Simulation summary

MoP [#187], unsupported nanowire of diameter 1.91 nm with its axis along [21̄1̄0], made, 64 atoms per repeat, as Mo32P32, 300 K, current along the wire by PBEsol on rescaled r2SCAN geometries (remark: not checked against measurements) => ballistic Landauer conductance at μ − E_F = -0.2 eV 15.4 G₀, ballistic Landauer conductance at μ − E_F = -0.1 eV 15.1 G₀, ballistic Landauer conductance at μ − E_F = +0.1 eV 15.6 G₀, ballistic Landauer conductance at μ − E_F = +0.2 eV 16.4 G₀
LaF3(0001), ligand transfer F* + SiBr(CH3)3 → Br* + SiF(CH3)3, which hands Br to a top La atom (originally bonded to 9 F), 1.33 nm² cell by HSE06-D3(BJ)//r2SCAN+rVV10 (remark: not checked against measurements) => ΔE of the deepest bound state found vs. the separated reactants -1.60 eV, reaction energy from the most strongly bound state found to the separated products 0.87 eV
HfO₂, lattice Hf atom given an initial recoil energy, monoclinic baddeleyite structure, axes a < b < c, β = 99°, bonded to 7 O, 192-atom cell at 0 K, kicked along [0.39 -0.19 -1], 57° from pointing at a bonded neighbour, on a line that passes 1.2 Å from the O atom 3.5 Å ahead by r2SCAN molecular dynamics => maximum PKA displacement at a recoil energy of 11.9 eV 2.24 Å, maximum PKA displacement at a recoil energy of 14.3 eV 2.36 Å, maximum PKA displacement at a recoil energy of 17.2 eV 2.51 Å, maximum PKA displacement at a recoil energy of 20.6 eV 2.67 Å, maximum PKA displacement at a recoil energy of 24.8 eV 2.87 Å, maximum PKA displacement at a recoil energy of 29.7 eV 3.12 Å
F-terminated m-ZrO₂(1̄11) (18.0 F nm⁻²), reaction Zr(CH3COO)* + 3 F* → Zr vacancy + ZrF3(CH3COO)(g) at a top Zr atom (originally bonded to 6 F; already out on the surface, 6.4 Å from its lattice site), in a rebuilt form of the surface, 1.33 nm² cell by r2SCAN+rVV10 (remark: not checked against measurements; the surface has many rebuilt forms, and lower ones may exist; the surface is metastable, as it has a lower form) => E_des of the etch product 3.17 eV